DFT results

Crystal, System, Method, Remark, ¹⁷O C_Q [MHz]
amorphous InGaZnO₄ cooled from the melt at 270 K/ps, "O atom (bonded to 3 Ga at 1.85 to 2.02 Å), defect-free quenched configuration #4", r2SCAN with semicore states, such values missed their lab check; a learned potential made the glass, 4.52